When a single gas-phase pair of neutral Sr and Tc atoms (lowest potential curve found, separated-atom asymptote set to zero) is calculated with scalar-relativistic CCSD(T) (remark: not checked against measurements; less sure, as one determinant describes the pair poorly), the pair interaction energy at an interatomic distance of 2 Å is 1.744 eV and the pair interaction energy at an interatomic distance of 2.2 Å is 0.546 eV.

When a single gas-phase pair of neutral Ga and Se atoms (lowest potential curve found, separated-atom asymptote set to zero) is calculated with scalar-relativistic ωB97M-V (remark: not checked against measurements), the pair interaction energy at an interatomic distance of 2 Å is -2.727 eV.